Calculated properties

Calculations on gaseous ZrCpH (name: (cyclopentadienyl)hydridozirconium) with r2SCAN-D4//ωB97X-D3(BJ) (remark: the singlet is spin-contaminated, so the true gap is probably about twice this) yield an electronic energy of the singlet relative to the triplet of 0.15 eV. With LAK + defect scattering theory, we obtain for a substitutional As dopant in Ru (space group P6$_{3}$/mmc) a residual resistivity in the dilute limit (averaged over directions) of 8.49 μΩ cm per at.%. With PBEsol on r2SCAN+rVV10 geometries, we obtain for a vacuum-separated HfO$_{2}$ (001) slab containing 6 cation layers and constructed from the monoclinic structure (space group P21/c) (2×1 cell, bare, doped with 1 Ti for Hf per 53 Å² cell, dopants in the outermost cation layer) (remark: not checked against measurements) a solution energy (taking up rutile TiO2 and giving off monoclinic HfO2) of -0.316 eV per Ti and a change on doping in the vacuum-level step (face near the dopants minus far face) of 0.02 eV. Calculations on amorphous HfO2 with 6.7 OH per nm², after replacing 6.7 OH per nm² by Br (1.20 nm² cell) with r2SCAN+rVV10 (remark: a rebuilt layer, which a real surface needn't reach; one patch of a glass that a learned potential made) yield a mean Bader charge (added Br bonded to 2 Hf) of -0.64 e and a mean Br-Hf bond length (added Br bonded to 2 Hf) of 2.781 Å. Calculations on an O atom (bonded to 4 In; 3.40 Å from the defect) at interstitial H (charge +1; as a hydroxyl; nearest metals Ga at 2.5 Å, In at 2.5 Å, In at 2.5 Å, Zn at 2.7 Å and In at 3.3 Å) in a-In–Ga–Zn–O with cation ratio In:Ga:Zn = 4:1:1 with r2SCAN (remark: not checked against measurements; a learned potential made the glass; without the cell's charged background, about 0.2 eV higher per unit of positive charge; with the core hole its sign may differ) yield an initial-state O 1s binding-energy shift (relative to its element's mean in the defect-free film) of -0.18 eV and an initial-state O 1s binding-energy shift (relative to the same atom without the defect) of 0.17 eV. Calculations on a single adatom of Ru on W(110) with one quarter of its top-layer sites taken by Au with r2SCAN+rVV10 (remark: the added element's arrangement is assumed) yield a distance to the nearest W atom (at the easiest hop's saddle) of 2.30 Å, a height above the clean surface's outermost atom (at the easiest hop's saddle) of 1.15 Å, a Bader charge (at the easiest hop's saddle) of -0.36 e and a magnitude of its Hirshfeld spin moment (at the easiest hop's saddle) of 0.72 μB. Calculations on pseudomorphic Zn on Cu(110) with r2SCAN+rVV10 in VASP (remark: this method missed its lab check on wetting) yield a binding energy per atom of the first monolayer against free atoms (positive if bound) of 2.20 eV and an energy per atom to bury the first monolayer under the substrate's top layer of 0.24 eV. Calculations on the reaction 2 Ir(EtCp)(cod)(g) + 9 Al(CH3)3(g) → Ir2Al9(s) + 57/2 C2H4(g) + 9/2 H2(g) (cod: 1,5-cyclooctadiene) with rev-vdW-DF2 (remark: this method missed its lab check, putting depositions too far uphill) yield an electronic reaction energy of 12.51 eV, a reaction free energy with each gas at 1 bar (200 °C) of -2.59 eV, a reaction free energy with each gas at 1 bar (300 °C) of -5.43 eV and a reaction free energy with each gas at 1 bar (400 °C) of -8.22 eV. Calculations on gaseous TaI4 (name: tantalum tetraiodide) with ωB97M-V//ωB97X-D3(BJ) (remark: not checked against measurements; probably a little low, as the bonds to iodine come out too short) yield a vertical electron affinity of 2.30 eV and an anion vertical detachment energy of 2.69 eV. Calculations on a Nb atom occupying a Ga lattice site in wurtzite GaN (space group P6$_{3}$mc) with HSE06 (remark: less sure for a partly filled d or f shell; the host's gap may be too narrow) yield a transition level above valence band (+2/+1) of 2.37 eV, a transition level below conduction band (+2/+1) of 0.84 eV, a transition level above valence band (+1/0) of 3.05 eV and a transition level below conduction band (+1/0) of 0.17 eV. Calculations on the reaction 49/6 NiAl(s) + Ni(acac)2(g) → 11/6 Ni5Al3(s) + 4/3 Al2O3(s) + 13/2 C(s) + 7/2 CH4(g) (acac: acetylacetonate) with rev-vdW-DF2 (remark: this method missed its lab check, putting depositions too far uphill) yield an electronic reaction energy of -14.04 eV, a reaction free energy with each gas at 1 bar (200 °C) of -14.95 eV, a reaction free energy with each gas at 1 bar (300 °C) of -15.09 eV and a reaction free energy with each gas at 1 bar (400 °C) of -15.22 eV. With optB88-vdW//rev-vdW-DF2, we obtain for Cl loss from adsorbed MoNCl$_{4}$ to give MoNCl$_{3}$* and Cl* on β-Mo$_{2}$N(001) with Mo/N termination (remark: this method puts whole depositions too far uphill) a reaction energy (each species adsorbed separately) of -1.09 eV. With r2SCAN-D4/SMD//B3LYP-D4, we obtain for the aqueous cleavage of the Mo-O bond of MoO2(OH)-OMoO2OH (a cluster model of MoO3) by two HF (3 further explicit waters, etchant at 1 mol/L, its parts already together, a path on which the metal first binds the new group) (remark: this method missed its lab check; includes the metal's uptake of water; the metal may hold too few waters; forms with a further bridge, which can be much lower, were left out) a Gibbs energy of the reactant complex relative to the separated reactants (25 °C) of 7.0 kJ/mol, a Gibbs energy of the first transition state relative to the separated reactants (Mo-F forms, 25 °C) of 21.4 kJ/mol, a Gibbs energy of the first intermediate relative to the separated reactants (with the bond whole and a new group other than water on the metal, 25 °C) of -14.1 kJ/mol, a Gibbs energy of the second transition state relative to the separated reactants (Mo-F forms and H transfer, 25 °C) of -3.6 kJ/mol, a Gibbs energy of the second intermediate relative to the separated reactants (with the bond whole and a new group other than water on the metal, 25 °C) of -28.2 kJ/mol and a Gibbs energy of the third transition state relative to the separated reactants (H transfer, 25 °C) of -21.4 kJ/mol. Calculations on CHCHCHCHC adsorbed on Al/Ni-terminated NiAl(110) with rev-vdW-DF2 (remark: this method missed its lab check) yield a formation energy (against CH4(g) and H2(g)) of 6.27 eV. With rev-vdW-DF2, we obtain for the band of the Ga-O stretch of OH bonded to Ga (the higher in wavenumber of 2 such; one mode per cell) on a-InGaZnO$_{4}$ surface at a coverage of 6.9 OH/nm² (slab model with a cell area of 1.2 nm²) (remark: not checked against measurements; one small patch, and a learned potential made the glass) an infrared intensity (per cell, field normal to the surface) of 20 km/mol. With transition-state theory on optB88-vdW//r2SCAN+rVV10, we obtain for the reaction O-H* + Hf(MeCp)2Me(OMe) → O-Hf(MeCp)2(OMe)* + CH4 (Hf(MeCp)2Me(OMe) = methoxo(methyl)bis(methylcyclopentadienyl)hafnium) at a full inhibitor layer of bis(dimethylamino)dimethylsilane (bound by SiMe2(NMe2)2 + H* → SiC4H12N* + C2H7N; 2.1 per nm²), less one molecule per cell, on amorphous SiO2 with 4.1 OH per nm² (1.45 nm² cell, gas at 10 Pa) (remark: not checked against measurements; one patch of a glass that a learned potential made; the reference layer relaxed to a lower form; the slab has a lower form; with estimated vibrations) a log10 of the rate constant of the reaction from the adsorbed state in s⁻¹ (250 °C) of 0.9. With PBE0-D3(BJ), we obtain for the gas-phase reaction SiH2I2 → SiH2I + I a bond dissociation enthalpy at 298 K of 292.8 kJ/mol and a reaction entropy at 298 K and 1 bar of 137 J/(mol K). Calculations on C adatom on Rh(111) already carrying 9.9 CO species/nm² (periodic surface cell of 1.01 square nanometres) with optB88-vdW//rev-vdW-DF2 (remark: the same calculation in rev-vdW-DF2 missed its lab check on clean surfaces) yield a formation energy (against CH4(g) and H2(g)) of 2.15 eV and a change in adsorption energy from the clean surface (positive if weaker) of 0.69 eV. Calculations on gaseous RuH2(PF3)4 (name: dihydridotetrakis(trifluorophosphine)ruthenium) with ωB97X-D3(BJ) yield a Ru-H distance (center to ligand) of 1.632 Å, a shortest Ru-P distance (center to ligand) of 2.199 Å, a longest Ru-P distance (center to ligand) of 2.221 Å, a H-Ru-H angle of 85 degrees, a smallest H-Ru-P angle of 79 degrees and a largest H-Ru-P angle of 175 degrees. With r2SCAN, we obtain for Al/F co-substituted polar orthorhombic HfO$_{2}$, Al at 3.12% of the cation sublattice and F at 1.56% of the anion sublattice (at zero stress, one Hf$_{31}$AlO$_{63}$F SQS realization, spatially uniform switching, roles of polar and spacer layers exchanged) (remark: not checked against measurements) a switching barrier of 53.1 meV per formula unit, an energy of the reversed state relative to the start, with the dopants left in place of 14.0 meV per formula unit and a spontaneous polarization (half the charge switched along c) of 47.9 μC/cm². Calculations on a Bi atom occupying a Zr lattice site in baddeleyite (ZrO$_{2}$) (charge -1, atom: Zr with 7 O at 2.00 to 2.27 Å, 4.0 Å from the defect) with r2SCAN ΔSCF (remark: such values missed their lab check, which had only other elements) yield a core-level Zr 3d binding-energy shift (relative to the perfect crystal) of -0.30 eV, an initial-state part of the Zr 3d shift (relative to the perfect crystal) of -0.25 eV and a final-state (screening) part of the Zr 3d shift (relative to the perfect crystal) of -0.05 eV. With transition-state theory on HSE06-D3(BJ)//r2SCAN+rVV10, we obtain for the reaction GeH2(g) + Cl* → GeH2Cl* (insertion in a surface bond) at a surface Si atom on Cl/Si(001)-(2×1) (2.36 nm² simulation cell) (remark: not checked against measurements) a log10 of the rate constant of crossing the barrier in s⁻¹ (from the adsorbed state, 800 °C) of 11.8 and a log10 of the rate constant of crossing the barrier in s⁻¹ (from the adsorbed state, 1000 °C) of 11.9. With optB88-vdW//rev-vdW-DF2, we obtain for the reaction Ni(tmeda)Cl2* + SiI3* → Ni(tmeda)Cl* + SiClI3* on Ni/Si-terminated NiSi(111) (tmeda: tetramethylethylenediamine) (remark: this method puts whole depositions too far uphill) a reaction energy (each species adsorbed separately) of -0.24 eV. Calculations on a Zn atom (bonded to 4 O; 3.70 Å from the defect) at an O vacancy holding one H (charge +1; as H on metal; the missing O was bonded to 1 In, 1 Ga and 1 Zn; nearest metals Zn at 1.7 Å, Ga at 2.0 Å, In at 2.6 Å, Ga at 3.1 Å and Ga at 3.2 Å) in a-In–Ga–Zn–O with cation ratio In:Ga:Zn = 1:3:2 with r2SCAN (remark: such values missed their lab check; a learned potential made the glass) yield a quadrupole coupling C_Q of ⁶⁷Zn of 17.9 MHz and a field-gradient asymmetry η of 0.60.